Computed values

| Crystal | System | Method | Remark | R(H-O) in the transition-state geometry, new bond [Å] | R(Cu-O) in the transition-state geometry, new bond [Å] | R(O-H) in the transition-state geometry, bond broken [Å] | R(Cu-O) in the transition-state geometry, bond broken [Å] | R(Cu-N) in the transition-state geometry, bond broken [Å] | Lower bound on the TS imaginary frequency [cm^-1] |
|---|---|---|---|---|---|---|---|---|---|
| low-cristobalite SiO2(101) with 4.9 single silanol groups per square nanometre | reaction O-Cu(dmap)* + HCOOH → O-Cu(O2CH)* + Hdmap (co-reactant's ligand exchange; following O-H* + Cu(dmap)2 → O-Cu(dmap)* + Hdmap; the grafted Cu is bonded to one O and one OH of the surface; dmap = 1-dimethylamino-2-propoxo), slab model with a 1.63 nm² lateral cell | r²SCAN+rVV10 | the reference surface relaxed to a lower form | 1.45 | 2.79 | 1.06 | 1.90 | 2.05 | 37 |